Calculated properties

* diamond cubic silicon, substitutional Te impurity neighboring a substitutional S impurity, charge +1, spin 1/2, about Cs symmetry, nucleus: Si with 1 S at 2.29 Å and 3 Si at 2.33 to 2.36 Å, 3.97 Å from the atom with the most spin: HSE06 (remark: probably depends on the cell's size; sensitive to the k-mesh; the isotropic part lacks core polarization) isotropic hyperfine constant a(²⁹Si) -19.6 MHz, b(²⁹Si) (A∥ = a + 2b) -7.37 MHz
* rock-salt magnesium oxide, substitutional N on the O site neighboring substitutional B on the Mg site, charge -1, spin 1/2, about Cs symmetry, nucleus: O with 5 Mg at 1.97 to 2.08 Å, 2.4 Å from the atom with the most spin, mean of 2 alike: HSE06 (remark: this charge is never the stable one) N_p↑ − N_p↓ in the atom's PAW sphere 0.026 electrons
* Pca2_1 HfO2 (111) slab in vacuum (6 cation layers), polar axis c, with 1 × (OH⁻ added on the positive face and H⁺ added on the negative face), doped with 1 Si for Hf per 45 Å² cell, dopants in the outermost cation layer at the polarization's positive face: r2SCAN+rVV10 (remark: this method missed its lab check) segregation energy, E(Si at this site) − E(Si at slab center) -1.394 eV per Si
* carbon [Fd-3m, cubic], substitutional Sn impurity neighboring a substitutional Al impurity, charge 0, spin 1/2, about Cs symmetry, nucleus: Sn with 6 C at 1.95 to 2.42 Å and 1 Al at 2.32 Å, part of the defect, 2.13 Å from the atom with the most spin: HSE06 local spin population from Voronoi analysis 0.020 electrons, spin-up minus spin-down s occupation in the atom's PAW sphere 0.007 electrons, N_p↑ − N_p↓ in the atom's PAW sphere 0.010 electrons, atomic d spin population ρ_d (PAW sphere) 0.016 electrons, f-projected spin magnetization within the atom's PAW sphere 0.005 electrons
* bare Co(0001), ordered monolayer of the thiol C6H5F9S (R-SH → RS* + ½ H2, R = 1H,1H,2H,2H-perfluorohexyl), 2.72 molecules per nm², 1 per cell: optB88-vdW on rev-vdW-DF2 geometries (remark: not checked against measurements; noisy by about 0.05 eV) WF of the uncoated surface 5.23 eV
* amorphous InGaZnO_x (In/Ga/Zn molar ratio 10/1/1), O atom (bonded to 3 In and 1 Ga; 2.64 Å from the defect) at an O vacancy holding one H (charge +1; as H on metal; the missing O was bonded to 3 In and 1 Ga; nearest metals Ga at 1.8 Å, In at 2.2 Å, In at 2.5 Å, In at 2.8 Å and In at 3.6 Å): r2SCAN (remark: not checked against measurements; a learned potential made the glass; the structure isn't a minimum in HSE06; without the cell's charged background, about 0.2 eV higher per unit of positive charge; with the core hole its sign may differ) initial-state O 1s core-level binding energy shift relative to the O average in the defect-free film 0.49 eV, O 1s binding energy shift without final-state effects, relative to the same atom in the absence of the defect 0.31 eV
* amorphous InGaZnO_x (In/Ga/Zn molar ratio 1/3/6), O atom (bonded to 2 In and 2 Zn; 3.23 Å from the defect) at an O vacancy holding two H (charge +2; as one H on metal and a hydroxyl; the missing O was bonded to 3 In and 1 Zn; nearest metals In at 2.2 Å, In at 2.4 Å, Zn at 2.5 Å, In at 3.1 Å and In at 3.2 Å): r2SCAN (remark: not checked against measurements; a learned potential made the glass; without the cell's charged background, about 0.2 eV higher per unit of positive charge; with the core hole its sign may differ) initial-state O 1s core-level binding energy shift relative to the O average in the defect-free film 0.38 eV, O 1s binding energy shift without final-state effects, relative to the same atom in the absence of the defect 0.04 eV
* cubic SrTiO3 (Pm-3m) with Nb on 12.5% of the Ti sites (2.1×10²¹ cm⁻³), periodic array of neutral dopants, at the undoped r2SCAN lattice, no spin-orbit coupling: HSE06 on r2SCAN geometries (remark: not checked against measurements; forms that distort the whole host were lower; unreliable, as the coarse k-mesh may polarize the carriers falsely) spin splitting at the top of the valence band (E_minority − E_majority) -0.012 eV, minority-spin CBM minus majority-spin CBM 0.043 eV
* boron phosphide [F-43m, cubic], Tl substituting for B at the (111) coherent twin boundary, rotation twin, charge state 0, relative to the same site in the bulk: HSE06 on r2SCAN geometries (VASP) (remark: not checked against measurements) segregation energy E_seg (negative if favourable) in locally hexagonal stacking, 1.0 Å from the fault centre on the anion-face side -0.224 eV, site energy ΔE in a cubic stacking environment, 1.6 Å from the centre of the planar defect towards the cation-terminated face -0.133 eV
* titanium monosilicide [Pnma, orthorhombic], P at an interstitial site, alternative low-energy configuration, P coordinated to 4 Ti and 2 Si, 1.85 Å from the closest Ti site of the defect-free lattice: r2SCAN P LVM energy (lowest of 3 modes, fixed host) 34 meV, second-lowest of the three local vibrational mode energies of P (host atoms fixed) 51 meV, highest P vibrational frequency ħω in the rigid-lattice approximation 63 meV
* bilayer of GaSe-type Ga2SSe (S-Ga-Ga-Se from the bottom) on H-MoTe2 sliding from AbA BaaB to AbA CbbC stacking, anion positions in capital letters, lowest plane first, strained to remove the lattice mismatch: r2SCAN+rVV10 (remark: not checked against measurements; the shear stress is rough) peak interlayer shear stress (out of AbA BaaB stacking) 372 MPa
* monoclinic HfO2 [P21/c], Mg on Hf's site next to W on Hf's site, charge -2, spin 1, about C1 symmetry, nucleus: Hf with 7 O at 2.04 to 2.25 Å, 3.42 Å from the atom with the most spin: r2SCAN on HSE06 geometries local spin population from Voronoi analysis 0.008 electrons
* reaction AlCpI2* → AlCpI* + I* on Al/Co-terminated CoAl(110): harmonic transition-state theory on optB88-vdW//rev-vdW-DF2 (remark: the same calculation in rev-vdW-DF2 missed its lab check on barriers; close to its periodic image, so may depend on the cell's size) log10 of the reactive sticking probability at 300 °C 0.0
* otherwise H-covered Ge(001) with a (2×1) reconstruction, reaction SiHCl3(g) → SiCl3* + H* (dissociative adsorption; SiCl3 goes to the Sn atom and H to the Ge atom) at the two atoms of one dimer (bare Ge and bare Sn), 2.56 nm² surface cell: HSE06-D3(BJ)//r2SCAN+rVV10 (remark: not checked against measurements) adsorption energy before reaction (negative if bound) -0.62 eV, energy change on going from the separated reactants to the product -1.73 eV
* interstitial N2 in a-InGaZnO with In:Ga:Zn = 1:4:1, mean over near-void sites: DD-PBE0 + transition-state theory with r2SCAN prefactors (remark: a learned potential made the glass; not checked against measurements; a lower hop is often missed; one hop doesn't show how mobile it is) decimal logarithm of the lowest-barrier N2 hopping rate per second at 100 °C, charge 0 -13.4, decimal logarithm of the lowest-barrier N2 hopping rate per second at 250 °C, charge 0 -5.9, decimal logarithm of the lowest-barrier N2 hopping rate per second at 400 °C, charge 0 -1.8
* clean (110) surface of tungsten, N atom (in C12H30MoN4; bonded to 2 C and Mo) of reacted Mo(NtBu)2(NMe2)2 (split into C10H24MoN3 (on W) and C2H6N (on W)), 0.67 nm⁻² coverage: r2SCAN on r2SCAN+rVV10 geometries (remark: other products may be lower) ground-state Bader charge of N -1.21 e, Bader charge on core-ionised N, counting the hole's positive charge -1.18 e, extra electrons in the adsorbate's Bader volumes with the core hole relative to the ground state (overestimate of charge transfer) 0.77
* a single W adatom on Mo(211): r2SCAN+rVV10 (remark: the slab's magnetism may be an artefact) d_min(adatom–Mo) at the saddle point of the lowest-energy hopping path 2.35 angstrom, adatom z coordinate at the saddle point of the easiest hop, with the clean surface's topmost atom at z = 0 1.02 angstrom, Bader charge at the saddle point for the most favorable hop -0.27 e, Hirshfeld spin moment (absolute value) of the diffusing adatom at the top of the lowest hopping barrier 0.04 μ_B
* reaction Ru(acac)2(CO)2* + O* → Ru(acac)(CO)2* + CH3C(O)2CHC(CH3)O* on Ru(10-11), acac: acetylacetonate: rev-vdW-DF2 (remark: the saddle is only one stage's, and another may be higher; the barrier may be far too high, as the path may not begin at the reactant's lowest pose; DFT didn't follow the whole path) transition-state Ru–O bond length for the bond being broken 2.87 angstrom, transition-state C–O distance for the bond being formed 1.44 angstrom, rigid-slab imaginary frequency at the first-order saddle point, given as a positive number 105 cm⁻¹, total net Bader charge of the adsorbed species in the TS geometry -2.42 e, ZPE(TS) − ZPE(reactant state) 0.05 eV
* Hf–O bond cleavage by H3PO4 in the hafnium silicate cluster model Hf(OSiH3)2(OH)-OSiH3 in aqueous solution, 1 M etchant, 3 more waters treated explicitly, bond from the metal to the incoming group forms first: ωB97M-V/SMD//B3LYP-D4 (remark: this method missed its lab check; includes the metal's uptake of water; the metal may hold too few waters; forms with a further bridge, which can be much lower, were left out) ΔE_elec of the product complex vs. separated reactants -141.3 kJ/mol
* perovskite SrZrO3 with 4 Hf for Zr in 8 formula units, one quasi-random cell, stress-free, space group P-1, pseudocubic axes a ≤ b ≤ c: LDA (remark: not checked against measurements) a 4.038 angstrom, cell length b 4.050 angstrom, lattice parameter c 4.050 angstrom, volume per formula unit 66.23 Å³, ⟨B–X–B⟩ angle (B = octahedral cation, X = bridging anion) 154.8 °, largest cell-angle deviation Δθ_max from 90° 0.5 °
* zirconium silicate [I41/amd, tetragonal], Zr vacancy neighboring substitutional P on the Si site, charge -1, C1 symmetry, atom: the defect's P, with 4 O as neighbours: r2SCAN largest wavenumber from the one-atom partial Hessian (rest of the lattice frozen) 815 cm⁻¹, Einstein wavenumber along the intermediate principal axis (all other atoms fixed) 746 cm⁻¹, Einstein wavenumber along the softest principal axis (all other atoms fixed) 639 cm⁻¹
* a-Ga-Zn-O (cation ratio Ga:Zn = 5:1), O atom (bonded to 3 Ga; 2.80 Å from the defect) at interstitial H (charge -1; as a hydroxyl; nearest metals Ga at 2.4 Å, Ga at 2.5 Å, Ga at 2.5 Å, Ga at 2.7 Å and Ga at 2.9 Å): HSE06 on r2SCAN geometries (remark: such values missed their lab check; a learned potential made the glass; metals trap two of the electrons; includes a lasting rearrangement of the glass) ¹⁷O quadrupolar coupling constant C_Q 5.69 MHz
* ligand substitution [TiO(H2O)5]²⁺ + C10H16N2O8 ⇄ [Ti(C10H14N2O8)(H2O)2]²⁺ + 4 H2O in aqueous medium, ligand, in any protonation state: ethylenediaminetetraacetate: ωB97M-V/C-PCM//B3LYP-D4 with no outer waters (remark: not checked against measurements, and ωB97M-V/SMD's mean absolute error on binding constants is 9.3 log units) log K at 25 °C 13.9
* hydroxyl-covered (0001) face of alpha-Al2O3 bearing 15.3 bridged OH groups per square nanometre, Al atom (in C2H5Al; bonded to 2 C, and to 2 O of the surface) of the adsorbed product of the step O-AlMe2* + O → O-AlMe(CH2)* + OH (earlier: AlMe3 monomer binds at O-H and loses Me as CH4), 0.73 nm⁻² coverage: r2SCAN ΔSCF on r2SCAN+rVV10 geometries (remark: its lab check passed, but had no case like this; the product may have lower forms) ΔE_B(Al 2p3/2) relative to the substrate line -0.26 eV, Al 2p3/2 CLS in the initial-state approximation, relative to the substrate peak -0.46 eV, relaxation contribution to the Al 2p3/2 chemical shift with respect to the substrate peak 0.20 eV